gas-phase EI fragmentation pathway BF(OH₂) + e⁻ → B(OH₂) + F⁺ + 2e⁻ | B2GP-PLYP-D3(BJ)//ωB97X-D3(BJ) (remark: not checked against measurements; the neutral has a lower form) | 0 K thermochemical threshold energy 24.95 eV
the gas-phase ion-pair formation e⁻ + Sn(OH)(OiPr) → Sn(OH)⁻ + OiPr⁺ (rearranged) + e⁻ | B2GP-PLYP-D3(BJ)//ωB97X-D3(BJ) (remark: not checked against measurements) | 0 K thermochemical threshold energy 8.48 eV